DFT results

r2SCAN on r2SCAN+rVV10 geometries run on a free-standing (011) film of 12 cation layers cut from polar orthorhombic (Pca21) Hf0.5Zr0.5O2, polar axis c, Hf and Zr in alternate planes, with 3 H2O taken up on each face and 1 × (H⁺ taken off on the positive face and H⁺ added on the negative face) per 37 Å² cell (remark: not checked against measurements) finished: E_rel w.r.t. monoclinic P21/c bulk and H₂O(g) at 0 K = 21.8 meV per cation